Calculated properties

Compound  Method  Barrier height ΦBn [eV]
BaF₂(110) with an Ag(111) overlayer  r2SCAN+rVV10 with HSE06 band edges  4.20